Computed values

ordered Ge0.5Si2.5N4 (No. 6), neutral lithium interstitial defect, 28-atom cell; r2SCAN; calculated widest band gap in the vicinity of the Fermi level: 4.497 eV; calculated highest occupied to lowest unoccupied eigenvalue gap: 0.000 eV
lead zirconium titanium oxide (Pb2ZrTiO6) (No. 99), phosphorus dopant on an oxygen site (next to 1 Zr), 16.7% P; HSE06; calculated widest band gap in the vicinity of the Fermi level: 0.680 eV; calculated highest occupied to lowest unoccupied eigenvalue gap: 0.000 eV; maximum local spin moment: 0.322 μ_B
W12PS11Se12, sheet; HSE06; calculated widest band gap in the vicinity of the Fermi level: 1.425 eV; calculated highest occupied to lowest unoccupied eigenvalue gap: 0.609 eV; maximum local spin moment: 0.182 μ_B
gallium aluminum arsenide (GaAl2As3) (No. 156), neutral aluminum vacancy (site 2 of 2), 24-atom cell; r2SCAN; calculated widest band gap in the vicinity of the Fermi level: 1.164 eV; calculated highest occupied to lowest unoccupied eigenvalue gap: 0.000 eV
ordered Sn0.4Si0.6C (No. 156), nitrogen dopant on a carbon site (site 5 of 5), 1 in 15; PBE; calculated widest band gap in the vicinity of the Fermi level: 0.861 eV; calculated highest occupied to lowest unoccupied eigenvalue gap: 0.000 eV
calcium magnesium oxide (CaMg4O5) (No. 166); B3LYP; calculated widest band gap in the vicinity of the Fermi level: 6.435 eV; calculated highest occupied to lowest unoccupied eigenvalue gap: 6.435 eV
SnGe2SiO8 (No. 35), neutral oxygen vacancy (next to 2 Ge and 1 Sn), 24-atom cell; PBE; calculated widest band gap in the vicinity of the Fermi level: 1.605 eV; calculated highest occupied to lowest unoccupied eigenvalue gap: 1.605 eV
ordered In0.4Ga0.6As (No. 8), zinc dopant on an indium site (site 2 of 2), 1 in 6; r2SCAN; calculated widest band gap in the vicinity of the Fermi level: 0.213 eV; calculated highest occupied to lowest unoccupied eigenvalue gap: 0.000 eV; vs expt.: In0.4Ga0.6As (alloy, F-43m): band gap = 0.9 eV (polycrystal, direct, n-type, extrapolated to 0 K, optical absorption)
In2AlGaN4 (Pm), neutral Al-on-In antisite (site 2 of 2), 32-atom cell; HSE06@PBE; calculated widest band gap in the vicinity of the Fermi level: 1.878 eV; calculated highest occupied to lowest unoccupied eigenvalue gap: 1.878 eV
In2Ga2Se3Te (No. 156); HSE06+D3(BJ); calculated widest band gap in the vicinity of the Fermi level: 0.589 eV; calculated highest occupied to lowest unoccupied eigenvalue gap: 0.589 eV
potassium niobium chloride (KNbCl6) (No. 4), tantalum dopant on a niobium site, 1 in 4; PBE0; calculated widest band gap in the vicinity of the Fermi level: 4.134 eV; calculated highest occupied to lowest unoccupied eigenvalue gap: 4.134 eV
tetragonal BaTiO3, neutral barium vacancy, 30-atom cell; HSEsol; calculated widest band gap in the vicinity of the Fermi level: 2.565 eV; calculated highest occupied to lowest unoccupied eigenvalue gap: 0.000 eV; maximum local spin moment: 0.399 μ_B; vs expt.: undoped BaTiO3 (perovskite, P4mm): band gap = 3.3 eV (approximate)